## Pd in place of one Si atom 0.5 Å below the Si-terminated tetragonal MoSi2(112) surface
rev-vdW-DF2 results
height of the palladium atom over the uppermost atoms of the pristine surface: -0.02 Å
off-centre displacement of the palladium atom: 0.46 Å
Pd–Si nearest-neighbour distance: 2.38 Å
Pd–Mo nearest-neighbour distance: 2.80 Å
Bader charge of the palladium atom: -0.63 e
max. host atom displacement: 0.50 Å

## InGaZnO$_4$:Sb (R3m, 25% substitution on the Ga site, [Sb] = 3.1×10²¹ cm⁻³), crystal with Ga and Zn in separate layers, periodic array of neutral dopants, at the undoped r2SCAN lattice, no spin-orbit coupling
TASK on r2SCAN geometries results
remark: not checked against measurements; one dopant per cell can't show mixed charge states
number of free carriers per dopant atom in the host bands: 0.00